Simulation summary

Crystal, Space group, Functional, Remark, Calculated blueshift of the absorption onset from the bandgap [eV], Direct absorption edge (α = 10 μm⁻¹) [eV], Direct contribution to the absorption coefficient at 589 nm [per μm], Ideal solar cell efficiency for a 0.5 μm thick absorber with direct absorption only [%]
Li3TbEr2Se6, #12, r2SCAN shifted to the HSE06 gap, 4f levels left out, 1.17, 3.61, 0.00, 0.7